r²SCAN gives an O atom (bonded to 3 In and 1 Zn; 3.20 Å from the defect) at interstitial H (charge +1; as a hydroxyl; nearest metals Zn at 2.3 Å, Zn at 2.3 Å, Zn at 2.5 Å, Zn at 2.5 Å and In at 2.6 Å) in amorphous indium-zinc oxide (1:3 In:Zn) (remark: not checked against measurements; a learned potential made the glass; without the cell's charged background, about 0.2 eV higher per unit of positive charge; with the core hole its sign may differ) an initial-state O 1s core-level shift (CLS) from the mean O binding energy in the defect-free film of 0.10 eV and a change in the atom's initial-state O 1s binding energy on introducing the defect of 0.05 eV.
ωB97M-V/SMD//B3LYP-D4 with 12 explicit outer waters gives the ligand substitution reaction [Ru(NH2OH)(H2O)5]³⁺ + NH2OH → [Ru(NH2OH)2(H2O)4]³⁺ + H2O in water (ligand, in any protonation state: hydroxylamine) (remark: this method missed its lab check; the method's mean absolute error on like measurements is 1.8 log units) a log10 of the complex formation constant at 25 °C of 7.0 and a ΔG°_rxn(25 °C) of -40.0 kJ mol⁻¹.
r²SCAN gives a Zn atom (neighbours O at 1.87, 1.91 and 2.07 Å; nearest metal Ga at 2.79 Å; 1.74 Å from the defect) at an O vacancy (charge +1; the missing O was bonded to 1 In, 1 Ga and 1 Zn; nearest metals Zn at 1.7 Å, Ga at 1.9 Å, In at 2.7 Å, Zn at 3.3 Å and Zn at 3.3 Å) in amorphous In-Ga-Zn oxide (In:Ga:Zn = 5:1:6) (remark: a learned potential made the glass; it may ionize in a larger cell; this form is never the stable one in HSE06) a s-projected atomic spin population (PAW sphere) of 0.028 electrons, a p-orbital spin population in the atom's PAW sphere of 0.041 electrons and a d contribution to the atomic spin moment inside the PAW sphere of 0.016 electrons.
r²SCAN+rVV10 predicts that an N atom (in C4H10NSi; bonded to 2 C and Si) of reacted SiH3(NEt2) (split into C4H10NSi (on Ir) and 3 × H (on Ir)) on pristine iridium (111) substrate (surface coverage 0.98 nm⁻²) (remark: other products may be lower) has a smallest bonded N–C distance of 1.46 angstrom, a maximum N–C bond length of 1.47 angstrom, a N-Si bond distance of 1.69 angstrom and a vertical position with respect to the top non-H surface atom prior to adsorption of 3.5 angstrom.